DFT results

compound & symmetry & system & method & remark & result \\
\hline
monoclinic HfO$_2$ & P2$_1$/c & La$_{Hf}$–Nb$_{Hf}$ pair, ground-state configuration in each charge state & DD-r2SCAN & the supercell may bias an open shell's anisotropy; not checked against measurements & strain derivative of the defect formation energy, dE_f/dε, for biaxial tension in the (001) plane, q = +1, E$_F$ at the VBM -148 meV/%; strain coefficient of the formation energy for uniaxial stress along [100], tension positive, charge state q = +1, E$_F$ = VBM 13 meV/% \\
a-In–Ga–Zn–O with cation ratio In:Ga:Zn = 1:4:1 & - & Ga atom (bonded to 4 O; 3.45 Å from the defect) at an O vacancy (charge +2; the missing O was bonded to 2 Ga and 1 Zn; nearest metals Ga at 2.3 Å, Zn at 2.4 Å, Ga at 2.6 Å, Ga at 3.5 Å and Ga at 3.6 Å) & HSE06 on r2SCAN geometries & such values missed their lab check; a learned potential made the glass & nuclear quadrupole coupling constant C_Q of ⁷¹Ga -21.0 MHz \\